Computed values

Q: What does HSE06 give for PbBi2Nb2O9 in Cmc21?
A: The calculated band gap is 3.44 eV.
In experiments on it, the optical gap is 2.88 eV.

Task: estimate the r2SCANh result for Ag16PdTa14WO48 in R-3.
Answer: calculated band gap 2.33 eV

Q: What does HSE06 give for copper zinc silicon selenide (Cu$_2$ZnSiSe$_4$) in #31?
A: The net magnetic moment is 0.00 μB/atom.

Q: What does r2SCAN give for La$_4$Ti$_3$O$_{12}$ in #2?
A: The formation energy is -3.60 eV/atom.

Q: What does HSE06 give for ilmenite-type MgGeO3 in R-3 (remark: or more)?
A: The least vertical distance from the electrons' band to the next, near its edge, in HSE06 is 3 eV.

Task: estimate the HSEsol result for Ba$_2$BiRhO$_5$ in #63.
Answer: calculated least direct gap 1.02 eV, calculated band gap with spin-orbit coupling 0.98 eV, density 8.10 g/cm³ and energy above competing phases 68 meV/atom

Task: estimate the r2SCAN result for Ni$_2$RuIn$_6$Te in #42.
Answer: formation energy -0.15 eV/atom

Q: What does PBEsol give for Hf$_7$Ge$_8$ in #4?
A: The density is 10.88 g/cm³, the energy above competing phases is 94 meV/atom and the states at Fermi level is 0.42 per eV per atom.

Task: estimate the HSE06 result for Lu$_2$Mg$_2$O$_5$ in #63.
Answer: calculated band gap 5.62 eV

Task: estimate the r2SCAN result for FePt$_2$Zn in #139.
Answer: formation energy -0.49 eV/atom

Task: estimate the r2SCANh result for La16CuIr7O48 in P-1.
Answer: density 6.98 g/cm³ and energy above competing phases 38 meV/atom

Task: estimate the HSE06 result for Ru$_3$Ga$_2$Sb$_5$ in #217.
Answer: calculated band gap 0.40 eV

Q: What does r2SCAN give for the (130) surface of W$_3$BC in #63?
A: The surface energy is 2.29 J/m2.

Task: estimate the r2SCAN+rVV10 result for CaGaSbO in #160.
Answer: density 4.81 g/cm³ and cohesive energy 4.34 eV/atom

Task: estimate the r2SCAN result for the (001) surface of CuMnS2 in Pnma.
Answer: surface energy 0.35 J/m2

Task: estimate the r2SCAN+rVV10 result for W$_6$MoSe$_6$S$_8$ in #146.
Answer: volume 19.3 Å³/atom

Q: What does r2SCAN give for the (331) surface of MgPd$_2$Pb in #225?
A: The work function is 3.96 eV.

Task: estimate the HSEsol result for Mg$_8$Zn$_3$GaSe$_{12}$ in #8.
Answer: calculated band gap with spin-orbit coupling 1.04 eV and energy above competing phases 72 meV/atom

Q: What does r2SCAN+rVV10 give for alpha-tin(II) sulfide?
A: The density is 5.10 g/cm³ and the cohesive energy is 3.79 eV/atom.
In experiments on it, the density is 5.08 g/cm³ (288 to 298 K) and the cohesive energy is 682 kJ/mol (heats of formation).

Task: estimate the r2SCAN result for the (211) surface of Zr$_4$Mn$_3$Fe$_3$Co$_2$ in #38.
Answer: surface energy 2.29 J/m2

Task: estimate the HSE06 result for scheelite-type hafnium orthosilicate in #88.
Answer: calculated least direct gap 6.89 eV

Q: What does r2SCAN give for the (001) surface of Ba$_2$WO$_5$ in #62?
A: The surface energy is 0.48 J/m2.

Q: What does r2SCAN give for BiW$_2$Se$_3$SBr$_2$Cl in #1?
A: The net magnetic moment is 0.00 μB/atom.

Task: estimate the r2SCAN+rVV10 result for Pr$_{13}$In$_4$As$_{10}$ in #71 (remark: 4f moments left out).
Answer: net magnetic moment 0.00 μB/atom